Simulation summary

Q: What does binary-encounter-Bethe (BEB) theory on Hartree-Fock orbitals with an ωB97M-V threshold give for gaseous SeMe(SiH3) (name: methyl(silyl)selenium) (remark: this method missed its lab check)?
A: The maximum total ionisation cross section by electron impact is 11.6 Å².

Task: estimate the HSE06 on r2SCAN geometries result for an O atom (neighbours Ga at 1.84 Å (which has 3 O), Ga at 2.11 Å (4 O), Ga at 2.16 Å (6 O), Ga at 2.19 Å (5 O); 2.23 Å from the defect) at an O vacancy holding one H (charge -1; as H on metal; the missing O was bonded to 1 In and 3 Ga; nearest metals Ga at 1.8 Å, Ga at 2.0 Å, In at 2.5 Å, Ga at 2.5 Å and Ga at 3.1 Å) in amorphous multicomponent oxide with In, Ga and Zn cations in a mole ratio of 1:4:1 (remark: such values missed their lab check; a learned potential made the glass; metals trap two of the electrons, and in HSE06 such forms are almost never as stable as charge +1; the sign means little, as η is near 1).
Answer: ¹⁷O quadrupolar coupling constant C_Q -2.44 MHz and quadrupolar asymmetry 0.86

Q: What does DD-PBE0 on HSE06 geometries give for a substitutional Tc impurity at the Ti site in tetragonal strontium titanium oxide (charge 0, spin 3/2, about C1 symmetry, nucleus: Tc with 6 O at 1.97 to 2.00 Å, part of the defect and with the most spin) (remark: transition-metal guests' couplings missed their lab check; some of the distortion may be the host's own; the orbital term is left out, and may be large)?
A: The ⁹⁹Tc Fermi contact coupling is -314 MHz and the ⁹⁹Tc dipolar hyperfine constant b (A∥ = a + 2b) is 0.31 MHz.

Q: What does r²SCAN give for a Zn atom (bonded to 4 O; 2.51 Å from the defect) at an O vacancy (charge 0; the missing O was bonded to 2 In and 2 Zn; nearest metals In at 1.6 Å, In at 1.8 Å, Zn at 2.3 Å, Zn at 2.5 Å and Zn at 3.2 Å) in amorphous multicomponent oxide with In, Ga and Zn cations in a mole ratio of 3:1:1 (remark: such values missed their lab check; a learned potential made the glass; includes a lasting rearrangement of the glass)?
A: The electric quadrupole interaction constant C_Q(⁶⁷Zn) is 26.3 MHz and the quadrupolar asymmetry is 0.73.

Q: What does GGA-PBEsol give for Zn on Ni's site next to a vacancy of Ni in Ni (Fm-3m) (in the lowest form on its migration path) (remark: the same calculation in RPBE missed its lab check)?
A: The lowest principal elastic dipole moment (positive sign: defect expands the lattice) is -3.3 eV, the P2, elastic dipole tensor eigenvalue with P1 ≤ P2 ≤ P3 (positive for expansion) is -2.5 eV and the largest principal value of the elastic dipole tensor (positive for lattice expansion) is -1.9 eV.

Task: estimate the RPBE result for interphase-boundary diffusion of S along coincidence-matched Ru(0001)/Ti-terminated TiN(111) (surface cell ratio 16:13, misorientation 13.9°, ε1 = 0.3% and ε2 = 0.3% in TiN) (remark: the same calculation in r2SCAN missed its lab check; an idealized interface).
Answer: Arrhenius activation energy for diffusion along [2-1-10], including any point-defect formation term 2.64 eV, Arrhenius activation energy for diffusion along [01-10], including any point-defect formation term 2.64 eV, minimum activation energy over directions, referenced to bulk diffusion -0.11 eV and effective boundary activation energy with segregation, Qgb + E_seg, minus the bulk activation energy (lowest-Q direction) -1.83 eV

Q: What does rev-vdW-DF2 give for the surface step Al(C2H5)3(ads) → Al(C2H5)2(ads) + C2H5(ads) on Al/Rh-terminated RhAl(110) with a preadsorbed Cl coverage of 5.9 nm⁻² (slab area 1.01 × 10⁻¹⁴ cm² per cell) (remark: this method missed its lab check on clean surfaces' barriers; the saddle has no imaginary mode on a rigid slab; the layer rearranges into a higher form than its reference, and a lower one may exist; it binds differently on the clean surface)?
A: The transition-state destabilisation relative to the clean surface, both energies referenced to the gas (positive = less stable) is 0.81 eV.

Task: estimate the optB88-vdW//rev-vdW-DF2 result for Br elimination from adsorbed SiBr2CH3 to adsorbed SiBrCH3 on Si-terminated ZrSi2(021) (lattice axes c < a < b) (remark: the same calculation in rev-vdW-DF2 missed its lab check; the saddle has no imaginary mode on a rigid slab; further bonds break past the saddle).
Answer: activation energy (Ea) relative to the adsorbed reactant state 0.33 eV

Q: What does TASK on r2SCAN geometries give for InAlP2 (P-4m2) with Cd on 3.12% of the In sites (3.4×10²⁰ cm⁻³) (ordered alloy, periodic array of neutral dopants, at the undoped r2SCAN lattice, no spin-orbit coupling) (remark: not checked against measurements)?
A: The EV − EF (undoped host with the same number of holes in jellium) is 0.155 eV.

Q: What does rev-vdW-DF2 give for a bilayer of H-MoSeTe (Se-Mo-Te from the bottom) in AbA AcA stacking (anion positions in capital letters, lowest atomic plane first) (remark: not checked against measurements; sensitive to the choice of valence shells)?
A: The total energy relative to the AbA BaB configuration is 87.99 meV per unit cell and the interlayer spacing d (between the facing atomic planes) is 3.907 Å.

Q: What does HISS give for a defect pair of a substitutional vanadium impurity at the Si site and a substitutional Cl impurity at the C site in 4H-carborundum (on the quasi-cubic site of C and the quasi-cubic site of Si, net spin 1 μB at charge +3 and 2 μB at charge +2) (remark: from an extrapolated curve; such barriers missed their lab check, and real ones can be far lower)?
A: The classical activation energy for hole capture at charge +2, from the CC diagram is 0.01 eV.

Task: estimate the r2SCAN with HSE06 band edges result for a substitutional Na impurity at the Al site in luzonite Ga0.75Al0.25As (ordered phase of the alloy, optimal growth conditions for incorporation, chemical potentials of -0.85 eV (Na) and -1.07 eV (Al) relative to their elemental references) (remark: the defect may not keep this charge in a larger cell; not checked against measurements).
Answer: formation energy (charge +2, Fermi level at VBM) 3.70 eV

Task: estimate the HSE result for a Si vacancy near the SiO2/4H-SiC(11-20) interface (in 4H-SiC, 5.3 Å from interface 1, site coordinated by 4 C) (remark: one site in one model; this method missed its lab check).
Answer: ε_vert(-1 → -2) − E_VBM of 4H-SiC 2.76 eV, Franck-Condon shift in the final state of the -1 → -2 charge transition 0.36 eV, ε_vert(-2 → -1) − E_VBM of 4H-SiC 2.05 eV, Franck-Condon shift in the final state of the -2 → -1 charge transition 0.35 eV and ΔQ between the relaxed geometries of charge states -1 and -2 0.9 amu^½ Å

Q: What does HSE06 on r2SCAN geometries give for an In atom (bonded to 4 O; to 6 O without the defect; 2.39 Å from the defect) at interstitial H (charge -1; as a hydroxyl; nearest metals Ga at 2.3 Å, In at 2.4 Å, In at 2.5 Å, In at 2.7 Å and In at 2.8 Å) in amorphous In-Ga oxide (In:Ga = 2:1) (remark: such values missed their lab check, which had only other elements; a learned potential made the glass; it may ionize in a larger cell; metals trap two of the electrons, and in HSE06 such forms are almost never as stable as charge +1)?
A: The nuclear quadrupole interaction constant C_Q(¹¹⁵In) is -198 MHz.

Task: estimate the r²SCAN result for an O atom (bonded to 1 In and 3 Zn; 3.51 Å from the defect) at an O vacancy holding one H (charge -1; as H on metal; the missing O was bonded to 1 In and 3 Zn; nearest metals Zn at 1.9 Å, Zn at 2.0 Å, Zn at 2.1 Å, In at 2.2 Å and Zn at 3.1 Å) in amorphous In-Zn oxide (In:Zn = 1:3) (remark: not checked against measurements; a learned potential made the glass; it may ionize in a larger cell; metals trap two of the electrons, and in HSE06 such forms are almost never as stable as charge +1; without the cell's charged background, about 0.2 eV higher per unit of positive charge; with the core hole its sign may differ).
Answer: initial-state O 1s core-level binding energy shift relative to the O average in the defect-free film -0.32 eV and O 1s binding energy shift without final-state effects, relative to the same atom in the absence of the defect -0.15 eV

Q: What does HSE06 ΔSCF on r2SCAN+rVV10 geometries give for a surface Zr atom (bonded to 6 O, and to F of the adsorbate; 1.6 Å below the adsorbate-free surface's top heavy atom; one of 3 alike) beside the adsorbed product of the step WF5* → WF4* + F* (earlier: WF6 dissociates at its bond to F) on clean m-ZrO2(-111) (surface coverage 0.75 nm⁻²) (remark: its lab check passed, but had no case like this; the product may have lower forms; less sure for a transition metal in a compound)?
A: The Zr 3d5/2 chemical shift referenced to the substrate's own Zr 3d5/2 line is 0.34 eV.

Q: What does LAK on r2SCAN geometries give for an In atom (bonded to 5 O; to 6 O without the defect; 3.97 Å from the defect) at an O vacancy holding two H (charge 0; as two H on metals; the missing O was bonded to 1 In, 2 Ga and 1 Zn; nearest metals Ga at 2.0 Å, Ga at 2.2 Å, In at 2.3 Å, Zn at 2.8 Å and Ga at 3.4 Å) in amorphous In-Ga-Zn oxide (In:Ga:Zn = 2:3:1) (remark: such values missed their lab check, which had only other elements; a learned potential made the glass; the sign means little, as η is near 1)?
A: The nuclear quadrupole interaction constant C_Q(¹¹⁵In) is 292 MHz.

Q: What does HISS give for Si-on-Ga substitution near the Si3N4/polar GaN interfaces (1.5 Å inside GaN from its N-polar (000-1) interface with Si3N4 (interface 2), bonded to 4 N) (remark: one site in one model; one charge is only metastable; the same calculation in HSE06 missed its lab check)?
A: The ε(+1/-1) − E_VBM, GaN is 4.99 eV.

Task: estimate the r2SCAN+rVV10 result for the band of the antisymmetric N-C stretch of CH3 bonded to N (mixed with the rock of CH3 bonded to N; 3 modes per cell) at the reacting site after the step C-H* + Hf(NMe2)4 → C-Hf(NMe2)3* + HNMe2 on diamond(111), with one H on each top C atom (0.9 nm² cell) (remark: the product may have lower forms).
Answer: ω_harm (lowest mode of the band) 1154 cm-1 and highest harmonic normal-mode frequency within the band 1159 cm-1

Q: What does BEEF-vdW on rev-vdW-DF2 geometries give for an ordered monolayer of the thiol C11H24S (R-SH → RS* + H*, R = undecyl, H* on a surface anion) on bare TiO2(110) in the rutile structure (remark: not checked against measurements; sensitive to the slab's thickness; a small difference, which magnifies errors; at one density or more, not every molecule is bonded to the surface; at one density or more, protons moved, so the layer isn't quite the equation's product)?
A: The incremental reaction energy per added molecule (3.49 → 5.23 nm⁻², negative if exothermic) is -1.2 eV.

Q: What does r2SCAN+rVV10 give for the etch step H2O2(g) → H2O (near the surface, with no covalent bond to it) + O (on the site's neighbour Si and a further Si), with the surface's Si-Si and P-Si parted (the first reaction of H2O2 near the Si-Si back bond of (*Si)2(*SiH)SiH; doped with P; P in place of a subsurface Si, two bonds from the site) on silicon (100) surface in the 2×1 reconstruction with one hydrogen atom at each end of every dimer (simulation box with 1.18 nm² in-plane area) (remark: a state is metallic, and so sensitive to the k-mesh; for very heavy doping, and the dopant's effect is uncertain by about 0.1 eV)?
A: The ZPE(product) − ZPE(separated reactants) is 0.00 eV.

Q: What does GGA-PBEsol give for the band of the C-C stretch of CH2 bonded to C and Si (mixed with the C-C stretch of CH3 bonded to C; rock of CH3 bonded to C; the lower in wavenumber of 2 such; one mode per cell) at the reacting site after the step O-H* + Si(nPr)Cl3 → O-Si(nPr)Cl2* + HCl on hydroxylated α-Al2O3(0001), with 15.3 bridging OH per nm² (1.4 nm² cell) (remark: the product may have lower forms)?
A: The mean internuclear distance r of the bonds taking part in the stretch is 1.528 Å.

Q: What does LAK on r2SCAN geometries give for an O atom (bonded to 1 In and 3 Zn; 2.98 Å from the defect) at two interstitial H from a split H2 (charge 0; as one H on metal and a hydroxyl; the metals nearest to either H are Zn at 1.7 Å, Zn at 1.8 Å, Ga at 2.3 Å, Zn at 2.5 Å and In at 2.7 Å) in amorphous multicomponent oxide with In, Ga and Zn cations in a mole ratio of 1:3:6 (remark: such values missed their lab check; a learned potential made the glass)?
A: The ¹⁷O quadrupolar coupling constant C_Q is -2.29 MHz.

Task: estimate the r2SCAN-D4//ωB97X-D3(BJ) result for PtCl2(CO) + H2S → PtH(SH)Cl2(CO) (gas phase, oxidative addition) (remark: the same calculation in ωB97M-V missed its lab check on activation energies).
Answer: singlet TS enthalpy relative to isolated reactants (T = 298 K) -37.2 kJ/mol

Task: estimate the HSE06 (relaxed in HSE06) result for Cl interstitial in amorphous In-Ga-Zn-O (In:Ga:Zn = 2:1:2) (site average, EF at the conduction-band edge, referenced to ½Cl2) (remark: a learned potential made the glass; not checked against measurements).
Answer: energy required to form the defect in charge state -1 -0.75 eV

Task: estimate the HSE result for the In–vacancy pair in Ge (germanium) (at the measured lattice, charge 0, spin 1/2, about C2h symmetry, nucleus: Ge with 4 Ge at 2.45 to 2.48 Å, 4.16 Å from the atom with the most spin, mean of 2 alike) (remark: probably depends on the cell's size; sensitive to the k-mesh; rough, as it's sensitive to the k-mesh; the isotropic part lacks core polarization).
Answer: isotropic hyperfine coupling A_iso of the ⁷³Ge nucleus -12.1 MHz and uniaxial part (A∥ − A_iso)/2 of the Ge-73 hyperfine tensor -0.82 MHz

Q: What does LAK on r2SCAN geometries give for an O atom (bonded to 1 Ga and 3 Zn; 3.54 Å from the defect) at an O vacancy holding two H (charge +2; as one H on metal and a hydroxyl; the missing O was bonded to 1 Ga and 3 Zn; nearest metals Ga at 1.7 Å, Zn at 2.3 Å, Zn at 2.8 Å, Zn at 3.0 Å and Zn at 3.4 Å) in amorphous gallium zinc oxide with an atomic Ga:Zn ratio of 1:2 (remark: such values missed their lab check; a learned potential made the glass)?
A: The ¹⁷O quadrupolar coupling constant C_Q is -2.70 MHz.

Q: What does LAK on r2SCAN geometries give for an O atom (bonded to 4 In; to 3 In without the defect; 2.63 Å from the defect) at an O vacancy with one H 2.0 Å away (charge -1; as H on metal; the missing O was bonded to 3 In; the metals nearest to the vacant site are In at 1.7 Å, In at 1.7 Å, In at 2.2 Å, Ga at 3.6 Å and Ga at 3.6 Å) in amorphous multicomponent oxide with In, Ga and Zn cations in a mole ratio of 3:1:2 (remark: such values missed their lab check; a learned potential made the glass; metals trap two of the electrons, and in HSE06 such forms are almost never as stable as charge +1)?
A: The ¹⁷O quadrupolar coupling constant C_Q is 3.07 MHz.

Q: What does HSE06 on r2SCAN+rVV10 geometries give for barium- and tungsten-codoped Hf0.5Zr0.5O2, space group Pbcn (No. 60), cation-site fractions 3.12% Ba and 3.12% W (0 GPa, Hf15Zr15BaWO64 quasirandom supercell, single configuration) (remark: not checked against measurements)?
A: The energy of the highest filled state with respect to the polar Pca2_1 phase's, with the anions as the alignment reference is -0.39 eV and the conduction band minimum relative to that of the polar Pca21 phase (aligned at the anions) is 0.36 eV.

Q: What does HSE06 on r2SCAN geometries give for Rh interstitial in a-CaMgSi2O6 (Fermi energy at midgap) (remark: not checked against measurements; a learned potential made the glass)?
A: The q of the most stable charge state is 1 e.

Q: What does r²SCAN give for Ar at an interstitial site in Cu2O (dicopper oxide) (Pn-3m) (ground-state configuration along the migration path) (remark: depends on the cell's size; not checked against measurements)?
A: The relaxation volume of the defect with charge 0 is 21.1 Å^3.

Task: estimate the LAK with a full core hole on r2SCAN geometries result for an O atom (of a hydroxyl; neighbours Ga at 2.06 Å (which has 6 O), Zn at 2.07 Å (4 O), Ga at 2.25 Å (5 O); H at 0.971 Å; 0.97 Å from the defect) at interstitial H (charge +1; as a hydroxyl; nearest metals Ga at 2.3 Å, Zn at 2.3 Å, Ga at 2.6 Å, Ga at 2.7 Å and Ga at 2.8 Å) in amorphous gallium zinc oxide with an atomic Ga:Zn ratio of 5:1 (broadening width 1 eV, energies corrected to reproduce the experimental peak in ZnO) (remark: not checked against measurements; a learned potential made the glass; includes a lasting rearrangement of the glass).
Answer: O K-edge XANES peak height (absolute cross section, peak 1 of 2) 1.33 Mb and O K-edge XAS peak cross-section (peak 2 of 2) 0.90 Mb